First-principles data

Compound  Symmetry  Case  Theory  E_vac − EF [eV]
La6CSb2  Fm-3m  (111) surface, 11.5 Å film  r²SCAN  2.83
Co3PdNi2(11-20) slab  P3m1, #156  7.6 Å film  PBEsol  4.57
YTi2Co3(110) slab  P4/mmm, #123  10.5 Å film  BEEF-vdW  3.75
Ta2MoN3(11-20) slab  P-6m2, #187  7.3 Å film  HISS  4.78